According to r2SCAN, GaVO4 [Cmcm] has a direction-averaged hole mass m_h (harmonic mean) of 1.797 m_0, a polycrystalline shear modulus in the Voigt-Reuss-Hill approximation of 63.09 GPa, an aggregate Young's modulus Y (VRH) of 159.3 GPa, a Γ-point frequency of the computational cell's topmost phonon branch of 970.5 1/cm, a Poisson's ratio from the Hill-averaged bulk and shear moduli of 0.263 and a longitudinal sound speed in the polycrystalline material of 6.649 km s⁻¹.
According to MACE-MPA-0 (machine-learned potential), Ca2AuGa3 [Cm] (uniaxial strain ∥ [001]: -2.4%) (remark: without LO-TO splitting) has a highest-frequency Γ mode without LO–TO splitting of 179 1/cm.